DFT results

We ran rev-vdW-DF2 on O2 adsorbed on a (10-15) ruthenium surface already carrying 1.8 ethylcyclopentadienyl ligands per square nanometer (slab area 1.69 × 10⁻¹⁴ cm² per cell) (remark: this method missed its lab check on clean surfaces; an adsorbed state may be short-lived; it may split as it lands; the clean surface's cell may differ in width) and found that its ΔE_ads relative to the clean surface (positive = weaker adsorption) is 0.59 eV.

When H2(ads) on Mo(110) with an initial acetylacetonate coverage of 1.7 per nm² (1.75 nm² cell, acac: acetylacetonate) is calculated with optB88-vdW//rev-vdW-DF2 (remark: the same calculation in rev-vdW-DF2 missed its lab check on clean surfaces; it may split as it lands; the search may have missed a lower arrangement of the layer; the clean surface's cell may differ in width), the ΔE_ads relative to the clean surface (positive = weaker adsorption) is -0.02 eV.

When Si2H6 adsorbed on Si-terminated CoSi2(111) precovered with 2.7 (Cp) per nm² (1.49 nm² cell) is calculated with RPBE//rev-vdW-DF2 (remark: the same calculation in rev-vdW-DF2 missed its lab check on clean surfaces; the search may have missed a lower arrangement of the layer; the clean surface's cell may differ in width), the ΔE_ads relative to the clean surface (positive = weaker adsorption) is 0.06 eV.

When SiH3Cl adsorbed on Si-terminated TaSi2(10-12) precovered with 6.5 I per nm² (slab area 1.53 × 10⁻¹⁴ cm² per cell) is calculated with RPBE//rev-vdW-DF2 (remark: the same calculation in rev-vdW-DF2 missed its lab check on clean surfaces; the surface itself rearranges; an adsorbed state may be short-lived; it may split as it lands; it binds differently on the clean surface), the ΔE_ads relative to the clean surface (positive = weaker adsorption) is 0.30 eV.